Calculated properties

When the reaction C3H4F3S* → C3H3F3 + S* + H* at a full inhibitor layer of CF3C2H4SH (bound by CF3C2H4SH + OH* → C3H4SF3* + H2O; 3.3 per nm²) on amorphous HfO2 with 6.7 OH/nm² (surface cell area 1.19 nm²) is calculated with transition-state theory on ωB97M-V//r2SCAN+rVV10 (remark: r2SCAN+rVV10 missed its lab check on layers' densities and losses; one patch of a glass that a learned potential made; with estimated vibrations), the log10 of the forward rate constant in s⁻¹ at 250 °C is -7.4.
We ran transition-state theory on optB88-vdW//r2SCAN+rVV10 on the reaction C2H5S* → C2H4 + S* + H* at a full inhibitor layer of ethanethiol (bound by EtSH → C2H5S* + ½ H2; 5.0 per nm²) on clean (100) surface of TiN (surface cell area 1.78 nm²) (remark: r2SCAN+rVV10 missed its lab check on layers' densities and losses; with estimated vibrations) and found that its log10 of the forward rate constant in s⁻¹ at 250 °C is -8.0.